Computed values

amorphous HfO2 with 6.7 OH per nm², reaction O-H* + GaCl3 → O-GaCl2* + HCl at a full inhibitor layer of aniline (bound by aniline + OH* → C6H6N* + H2O; 4.2 per nm²), less one molecule per cell,, 1.19 nm² cell, gas at 10 Pa / transition-state theory on r²SCAN+rVV10 (remark: not checked against measurements; one patch of a glass that a learned potential made; with estimated vibrations) / log10 of the net rate per site in s⁻¹, ignoring competing reactions (150 °C) 4.3 / log10 of the net rate per site in s⁻¹, ignoring competing reactions (250 °C) 4.2 / log10 of the net rate per site in s⁻¹, ignoring competing reactions (350 °C) 4.0